[r²SCAN] DyRu2Ge2 (space group I4/mmm): optical reflectivity R at 450 nm = 41 %, optical reflectivity R at 550 nm = 44 %, optical reflectivity R at 633 nm = 47 %, optical reflectivity R at 650 nm = 47 %
[r²SCAN] Pd5YCaAs2 (space group No. 123): optical reflectivity R at 450 nm = 48 %, optical reflectivity R at 550 nm = 57 %, optical reflectivity R at 633 nm = 60 %, optical reflectivity R at 650 nm = 61 %
[r²SCAN] ScIr2Sn2 (space group Pmmn): optical reflectivity R at 450 nm = 43 %, optical reflectivity R at 550 nm = 46 %, optical reflectivity R at 633 nm = 48 %, optical reflectivity R at 650 nm = 48 %
[r2SCAN+rVV10] RbNa2Te2 (space group P21/m): optical reflectivity R at 450 nm = 21 %, optical reflectivity R at 550 nm = 16 %, optical reflectivity R at 633 nm = 13 %, optical reflectivity R at 650 nm = 12 %
[r2SCAN+rVV10] Cu2SbTe2 (space group P63/mmc): optical reflectivity R at 450 nm = 68 %, optical reflectivity R at 550 nm = 65 %, optical reflectivity R at 633 nm = 65 %, optical reflectivity R at 650 nm = 66 %
[r²SCAN] GaZn2Ir (space group No. 194): optical reflectivity R at 450 nm = 45 %, optical reflectivity R at 550 nm = 44 %, optical reflectivity R at 633 nm = 41 %, optical reflectivity R at 650 nm = 40 %
[r²SCAN] AlCuFeTi (space group No. 216): optical reflectivity R at 450 nm = 48 %, optical reflectivity R at 550 nm = 46 %, optical reflectivity R at 633 nm = 47 %, optical reflectivity R at 650 nm = 48 %
[r²SCAN] Ni9Ge4B2 (space group I-42m): optical reflectivity R at 450 nm = 47 %, optical reflectivity R at 550 nm = 52 %, optical reflectivity R at 633 nm = 56 %, optical reflectivity R at 650 nm = 56 %
[r²SCAN] In3Pt4La2Ge (space group No. 115): optical reflectivity R at 450 nm = 42 %, optical reflectivity R at 550 nm = 51 %, optical reflectivity R at 633 nm = 58 %, optical reflectivity R at 650 nm = 59 %
[r²SCAN] Au4Ag3Pt (space group No. 139): optical reflectivity R at 450 nm = 51 %, optical reflectivity R at 550 nm = 60 %, optical reflectivity R at 633 nm = 67 %, optical reflectivity R at 650 nm = 68 %
[r²SCAN] Bi5GaPt4 (space group No. 12): optical reflectivity R at 450 nm = 56 %, optical reflectivity R at 550 nm = 60 %, optical reflectivity R at 633 nm = 61 %, optical reflectivity R at 650 nm = 62 %
[r²SCAN] SrRh2IrGa4 (space group R-3m): optical reflectivity R at 450 nm = 39 %, optical reflectivity R at 550 nm = 52 %, optical reflectivity R at 633 nm = 50 %, optical reflectivity R at 650 nm = 50 %
[r²SCAN] CoVNb (space group No. 74): optical reflectivity R at 450 nm = 59 %, optical reflectivity R at 550 nm = 62 %, optical reflectivity R at 633 nm = 61 %, optical reflectivity R at 650 nm = 61 %
[r²SCAN] FeGe2 (space group Fm-3m): optical reflectivity R at 450 nm = 50 %, optical reflectivity R at 550 nm = 57 %, optical reflectivity R at 633 nm = 58 %, optical reflectivity R at 650 nm = 58 %
[r²SCAN] Zr2HfSc3 (space group No. 59): optical reflectivity R at 450 nm = 47 %, optical reflectivity R at 550 nm = 53 %, optical reflectivity R at 633 nm = 58 %, optical reflectivity R at 650 nm = 59 %
[r²SCAN] Ni6Mo2P3 (space group No. 59): optical reflectivity R at 450 nm = 47 %, optical reflectivity R at 550 nm = 55 %, optical reflectivity R at 633 nm = 54 %, optical reflectivity R at 650 nm = 54 %